DFT results

* Ba₂MnO₃ in C2/c, (001) facet, film 6.3 angstroms in thickness: PBE (remark: not the ground state) IP 2.09 eV
* Ag2Se in P212121, (001) surface, 3.8 Å film: PBEsol IP 4.67 eV
* platinum ditelluride, 2D form: rSCAN IP 4.98 eV
* In₂Al₃As₅ in Imm2, (100) facet, film 6.2 angstroms in thickness: LDA IP 5.29 eV
* Si₃C₅ in Cm, 2D form, 2L: HSE06@PBE (remark: doubtful: the k-points may have missed a band edge, or a crossing of bands) IP 5.41 eV
* Mg₄ZnO₅ in C2/m, (100) facet, film 12.9 angstroms in thickness: PBEsol IP 4.31 eV
* AgO4I in I-42m, (100) surface, 5.2 Å film: PBEsol IP 6.96 eV
* Pb₂SeS in P4/mmm, (110) facet, film 12.2 angstroms in thickness: PBE0@PBE IP 5.16 eV
* chalcostibite CuSbS2 in Pnma, (100) surface, 6.0 Å film: PBEsol IP 5.01 eV; vs observed: CuSbS2 (Pnma): ionisation energy 4.98 eV (surface cleaned in vacuo, no thermal treatment, Sb- and S-rich surface, XPS)
* polar orthorhombic zirconium oxide, (100) facet, film 5.3 angstroms in thickness: PBEsol IP 7.42 eV
* 2H-tungsten(IV) telluride, 2D form, 3L: rev-vdW-DF2 IP 4.89 eV
* Ga2PAs in P3m1, (11-20) surface, 3.9 Å film: HSE06@PBE IP 6.07 eV